DFT results

compound & space group & case & method & remark & result \\
\hline
Ga-1212 (Cu2GaO7Sr2Y) & - & at 300 K & r²SCAN & - & κ_ph 3.0 W m⁻¹ K⁻¹; lattice thermal conductivity without isotope scattering 3.0 W m⁻¹ K⁻¹; lattice contribution to the thermal conductivity with 100 nm grains 2.5 W m⁻¹ K⁻¹; phonon thermal diffusivity 1.1 mm²/s; isochoric heat capacity Cv 2.64 MJ/(m³ K); heat-capacity-weighted phonon–phonon linewidth in per cent of frequency 3.1 \\
BMgO4Sc & Pnma & at 300 K & r²SCAN & - & frequency ω at which the normalized cumulative κ_L reaches 50% 92 cm⁻¹; frequency ω at which the normalized cumulative κ_L reaches 90% 282 cm⁻¹ \\
BaHgS2 & Pmc2_1 & - & r2SCAN with spin–orbit coupling & - & electrical conductivity per relaxation time σ/τ of the undoped material at 900 K 0.00090 ×10¹⁸ per Ω m s \\
Ca6IrSr2 & Fm-3m & - & r²SCAN & - & intrinsic resistivity at 300 K 26.0 μΩ-cm \\
CaO6RhY2 & P2_1/c & - & PBEsol+U & - & wavenumber of the most intense infrared band 501 cm⁻¹; IR intensity of the most intense mode 1272 km/mol; infrared intensity sum 8801 km/mol; highest polar LO phonon frequency 673 cm⁻¹ \\
beryllium selenide (BeSe) & P4_2/mnm & valence-band holes & r2SCAN with spin–orbit coupling & - & maximum power factor divided by relaxation time at 300 K 6.3 ×10¹⁰ W/(m K² s); maximum power factor divided by relaxation time at 600 K 22 ×10¹⁰ W/(m K² s); maximum power factor divided by relaxation time at 900 K 45 ×10¹⁰ W/(m K² s) \\
ZnAl10O16 & R3m & - & r²SCAN & - & static dielectric constant ε_0 8.5 \\
perite BiClO2Pb & - & - & r²SCAN & - & average phonon frequency of the Pb atoms 82 cm⁻¹; average phonon frequency of the Bi atoms 111 cm⁻¹; average phonon frequency of the O atoms 369 cm⁻¹; average phonon frequency of the Cl atoms 108 cm⁻¹ \\
NiO4V & C2/m & at 600 K & r2SCAN+U & - & force from third-order IFCs as % of that from second-order IFCs at classical thermal displacements 21; four-phonon percentage of the total scattering rate of heat-carrying phonons 14; 100 × κ_C/(κ_P + κ_C) 14 \\
β-GeS2 & P21/c & - & r2SCAN+rVV10 & without LO-TO splitting & maximum zone-center phonon frequency (no LO-TO splitting) 455 cm⁻¹ \\
B3BaLiS6 & Cc & free carriers (electrons) & r2SCAN with spin–orbit coupling & - & maximum power factor divided by relaxation time at 300 K 9.9 ×10¹⁰ W/(m K² s); maximum power factor divided by relaxation time at 600 K 10 ×10¹⁰ W/(m K² s); maximum power factor divided by relaxation time at 900 K 9.4 ×10¹⁰ W/(m K² s) \\
Au3Rb3Sb2 & R-3m & valence-band holes & HSE06 with spin–orbit coupling & - & Seebeck coefficient at 600 K and a carrier concentration of 1e+18 cm⁻³ 678 uV/K; Seebeck coefficient at 600 K and a carrier concentration of 1e+19 cm⁻³ 480 uV/K; Seebeck coefficient at 600 K and a carrier concentration of 1e+20 cm⁻³ 282 uV/K; Seebeck coefficient at 600 K and a carrier concentration of 1e+21 cm⁻³ 95 uV/K \\
CrNdOS2 & C2/m & at 600 K & r²SCAN & - & phonon thermal conductivity along the a axis 3.5 W m⁻¹ K⁻¹; b-axis lattice thermal conductivity 5.7 W m⁻¹ K⁻¹; κ_L along c 3.0 W m⁻¹ K⁻¹ \\
AsAu2Rb & Cmcm & - & r2SCAN+rVV10 & has imaginary modes & largest imaginary phonon frequency -20 cm⁻¹; upper limit of the phonon spectrum 274 cm⁻¹; maximum longitudinal phonon frequency at the Gamma point 274 cm⁻¹ \\
STO (SrTiO3) & Imma & valence-band holes & r2SCAN with spin–orbit coupling & - & Seebeck coefficient at 900 K and a carrier concentration of 1e+18 cm⁻³ 852 uV/K; Seebeck coefficient at 900 K and a carrier concentration of 1e+19 cm⁻³ 653 uV/K; Seebeck coefficient at 900 K and a carrier concentration of 1e+20 cm⁻³ 455 uV/K; Seebeck coefficient at 900 K and a carrier concentration of 1e+21 cm⁻³ 257 uV/K \\
La2N2Se & C2/c & - & r²SCAN & - & ΔE_f -1.73 eV per atom \\